Computed values

Cu_Mo in 3R-MoS2 in R3m (with the pure elements as reservoirs) was studied in rev-vdW-DF2 with HSE06 band edges (remark: not checked against measurements), where its ΔH_f (E_F = E_VBM + E_g/2) equals 5.80 eV and its favoured charge state with the Fermi energy at the middle of the band gap equals -1 e.